First-principles data

When a neutral Mo interstitial (Mo_i) in 2H-MoSe2 (24-atom cell, Se-rich) is calculated with PET-OMat-S+D3(BJ) (machine-learned potential), the defect formation energy is 4.27 eV.
When a neutral Si vacancy in HfTiGe2Si2 (space group F222) (36-atom cell, from the pure elements) is calculated with r2SCAN, the defect formation energy is 1.93 eV.
When a neutral vacant Te site (Va_Te) in HfTe2 (space group P-3m1, No. 164) (27-atom cell, Hf-rich) is calculated with PBE+D3(BJ), the defect formation energy is 1.82 eV.
We ran PET-OMat-S (machine-learned potential) on a neutral vacant In site (Va_In) in InGa2N3 (space group I-4m2, No. 119) (30-atom cell, from the pure elements) and found that its defect formation energy is 5.55 eV.
We ran PET-OMat-S (machine-learned potential) on a neutral Tl interstitial (Tl_i) in NaCl-type TlBr (32-atom cell, Br-rich) and found that its defect formation energy is 2.85 eV.
When a neutral Sb interstitial (Sb_i) in LiSbSe2 (space group P2_1/m, No. 11) (32-atom cell, from the pure elements) is calculated with PBE (remark: doubtful), the defect formation energy is 1.35 eV.
When a neutral In-on-P antisite in InAl2As2P (space group P3m1) (54-atom cell, from the pure elements) is calculated with r2SCAN (remark: doubtful), the defect formation energy is 3.34 eV.
When a neutral O interstitial (O_i) in Al2O3 (space group R-3, No. 148) (40-atom cell, O-rich) is calculated with MACE-MPA-0 (machine-learned potential), the defect formation energy is 3.23 eV.
We ran PBEsol on a neutral vacant Te site (Va_Te) (site 2 of 4) in Zn3STe2 (space group P3m1, No. 156) (36-atom cell, from the pure elements) and found that its defect formation energy is 2.93 eV.
We ran PBE+D3(BJ) on a neutral Hf interstitial (Hf_i) in Hf2SSe2Te (space group P3m1, No. 156) (24-atom cell, from the pure elements) and found that its defect formation energy is -1.12 eV.
We ran PET-OMat-S+D3(BJ) (machine-learned potential) on a neutral vacant Sc site (Va_Sc) (site 1 of 2) in Sc2Zn2InGaO8 (space group Cm, No. 8) (28-atom cell, from the pure elements) and found that its defect formation energy is 12.01 eV.
We ran r2SCAN on a neutral vacant Si site (Va_Si) (next to 4 Si) in Si2GeSn (space group P-6m2, No. 187) (32-atom cell, from the pure elements) (remark: doubtful: it includes the strain energy of another functional's geometry) and found that its defect formation energy is 3.12 eV.